formula & system & theory & remark & harmonic vibrational frequency of the guest's highest mode with the glass atoms frozen [1/cm] & 2nd largest harmonic wavenumber of the guest species with the host immobilized [1/cm] & 3rd highest harmonic normal-mode frequency of the gas species with the glass network fixed [1/cm] & guest harm. vib. freq. (4th highest, glass fixed) [1/cm] & guest harm. vib. freq. (5th highest, glass fixed) [1/cm] \\
\hline
non-crystalline InGaZnO$_{4}$ & one H2 molecule, transition state at a single cell's bottleneck: centre to nearest atom of the empty glass 1.51 Å, shortest guest–glass separation H···O 1.86 Å & r2SCAN+rVV10 & a learned potential made the glass; bonds of the glass change; for the intact gas, which may also react with the glass; the gas reacts beyond the saddle & 3860 & 1050 & 850 & 770 & 680 \\